{"compound": "O interstitial near where SiO2 meets the (1-100) face of GaN", "system": "depth of 0.5 Å in amorphous SiO2 from interface 1, 2 Si neighbor(s) in charge state 0, 2 Si neighbor(s) in charge state -2", "method": "HSE06", "remark": "one site in one model; one charge is only metastable; the defect moves or rebonds away from this site; this method missed its lab check; includes rebonding", "vertical trap level above EV of GaN, charge state -1 → 0 [eV]": 0.67, "relaxation energy after the vertical transition from charge -1 to 0 [eV]": 2.68, "ΔQ between the relaxed geometries of charge states 0 and -1 [amu^½ Å]": 3.6}
{"compound": "Ga vacancy near the interface of coherently strained Al0.25Ga0.75N on GaN(0001)", "system": "GaN side of interface 1, the Ga-face (0001) of GaN facing Al0.25Ga0.75N, 6.2 Å in, 4 N neighbours", "method": "HSE06", "remark": "one site in one model; this method missed its lab check", "vertical trap level above EV of GaN, charge state -1 → -2 [eV]": 2.42, "relaxation energy after the vertical transition from charge -1 to -2 [eV]": 0.60, "vertical trap level above EV of GaN, charge state -2 → -1 [eV]": 1.28, "relaxation energy after the vertical transition from charge -2 to -1 [eV]": 0.54, "ΔQ between the relaxed geometries of charge states -1 and -2 [amu^½ Å]": 1.8}
{"compound": "N vacancy in the interfacial region of pseudomorphic Al0.5Ga0.5N on GaN(0001)", "system": "4.2 Å into GaN from interface 1, Ga-face GaN (0001) / Al0.5Ga0.5N, 4-fold Ga coordination", "method": "HSE06", "remark": "one site in one model; a metastable level; this method missed its lab check", "vertical trap level above EV of GaN, charge state +2 → +1 [eV]": 1.36, "relaxation energy after the vertical transition from charge +2 to +1 [eV]": 0.94, "vertical trap level above EV of GaN, charge state +1 → +2 [eV]": -0.35, "relaxation energy after the vertical transition from charge +1 to +2 [eV]": 0.77, "ΔQ between the relaxed geometries of charge states +2 and +1 [amu^½ Å]": 3.6}
{"compound": "N vacancy near the interface of Si3N4 on polar GaN surfaces", "system": "GaN side of interface 2, the N-face (000-1) of GaN facing Si3N4, 6.0 Å in, 4 Ga neighbours", "method": "HSE06", "remark": "one site in one model; this method missed its lab check", "vertical trap level above EV of GaN, charge state +1 → 0 [eV]": 3.66, "relaxation energy after the vertical transition from charge +1 to 0 [eV]": 0.70, "vertical trap level above EV of GaN, charge state 0 → +1 [eV]": 2.15, "relaxation energy after the vertical transition from charge 0 to +1 [eV]": 0.81, "ΔQ between the relaxed geometries of charge states +1 and 0 [amu^½ Å]": 3.2}
{"compound": "a Ga vacancy near the interface of HfO2 on GaN(0001)", "system": "1.6 Å into the GaN from interface 2, the N face, (000-1), of GaN against HfO2, at a site bonded to 4 N", "method": "HSE06", "remark": "one site in one model; a metastable level; the defect moves or rebonds away from this site; includes a wider rearrangement of the stack; not converged with the cell's size; this method missed its lab check; includes rebonding", "vertical trap level above EV of GaN, charge state +4 → +3 [eV]": 2.31, "relaxation energy after the vertical transition from charge +4 to +3 [eV]": 1.04, "vertical trap level above EV of GaN, charge state +3 → +4 [eV]": -0.15, "relaxation energy after the vertical transition from charge +3 to +4 [eV]": 1.42, "ΔQ between the relaxed geometries of charge states +4 and +3 [amu^½ Å]": 14.5}